Li5Mn3N3 in P-62m by HSE06 → computed energy band gap 0.00 eV
Zr36Cd18N19 in Amm2, orthorhombic, point defect V_{N} (q = 0), N-rich by r2SCAN → E_form 1.92 eV
NaInTe in Pnma, orthorhombic by r2SCAN → computed energy band gap 0.27 eV
manganese monoarsenide (MnAs) in P63/mmc, hexagonal, (0001) surface by r2SCAN → work function φ 4.90 eV
AlSi3PSe6 in R3m, rhombohedral by r2SCAN+rVV10 → formation enthalpy -0.48 eV atom⁻¹
Rb4Sn2Te7 in C2, monoclinic by r2SCAN+rVV10 → mean atomic volume 43.0 Å^3/atom
Dy11Y5O24 in P1 by r2SCAN → formation enthalpy -3.90 eV atom⁻¹
Hg2Nb2O7 in C2/c, monoclinic, point defect Na_{Hg} by the study of a defect (r2SCAN, against HSE06's band edges) → defect formation energy (DFE) with EF at the center of the band gap, under defect-favoring growth conditions 0.08 eV
hexagonal vanadium disilicide, (10-11) surface by r2SCAN → work function φ 4.72 eV [lab value: VSi2 (P6222): work function = 3.2 eV (298 K)]
Cd27Be6Ga2S35 in P1, triclinic, (010) surface by r2SCAN → surface energy 0.58 J m⁻²
ZrGeSi in Cmcm, orthorhombic by PBEsol → formation enthalpy -0.72 eV atom⁻¹
Cs2NaAl2AsSe3 in Pnma, orthorhombic by HSE06 → computed energy band gap 2.76 eV
Th2N2H in P-3m1, trigonal, (0001) surface by r2SCAN → work function φ 3.06 eV
La6(OH)As5F in P2/m, no spin by r2SCAN+D4 → mass per unit volume 5.87 g/cm^3, electronic density of states at the Fermi level N(EF) 0.234 per eV per atom
LiCdGaO3 in R-3m, rhombohedral, (0001) surface by r2SCAN+rVV10 → surface energy 0.19 J m⁻²
Li5TlO4 in P42/nmc by DD-r2SCANH with spin-orbit coupling → bandgap difference (lowest direct − fundamental, DD-r2SCANH) 0.00 eV
Y3IrN in Cmcm by a learned potential, on a structure that the potential relaxed and DFT didn't → volume after relaxation with a machine-learning interatomic potential instead of DFT 20.02 Å^3/atom, MLIP formation energy (MLIP-relaxed structure, no DFT relaxation) -1.082 eV atom⁻¹, energy relative to competing phases from a machine-learning potential, on a geometry optimized with the potential but not with DFT 121 meV/atom
Ca2La3Si3 in P63/mcm, face: (0 0 1) by a learned potential, on slabs that it relaxed and DFT didn't → ⟨γ⟩_Wulff (MLIP-relaxed slabs, not DFT-relaxed) 1.03 J m⁻², Wulff area fraction of the main facet family from slabs relaxed with a machine-learning potential but not with DFT 26 %, flatness of the equilibrium crystal shape from slabs relaxed with a machine-learning potential rather than DFT 1.2, elongation of the Wulff construction from slabs optimized with a machine learning interatomic potential but not with DFT 1, sphericity Ψ of the Wulff construction from slabs optimized with a machine-learned interatomic potential and not with DFT 0.97, proportion of the equilibrium habit covered by {001} faces, based on MLP-relaxed slabs without DFT re-relaxation 7 %
Cr16SiB15 in Amm2, orthorhombic, (113) surface, no spin by PBEsol → surface energy 3.42 J m⁻²
Li11N4H in P63mc, hexagonal by r2SCAN → computed energy band gap 2.35 eV
LaPd5Hg2 in I4/mmm by r2SCAN → shear modulus 33 GPa, tensile modulus 90 GPa
Hg2ScIn3Sn2S12 in C2/m, monoclinic by r2SCAN+rVV10 → bulk modulus B0 59 GPa
SrLaZnNbO6 in P21, monoclinic, (100) surface by r2SCAN → IP 6.38 eV
ordered SnSe0.5S0.5 in Pmc21, orthorhombic by G0W0 with spin-orbit coupling → computed energy band gap 1.09 eV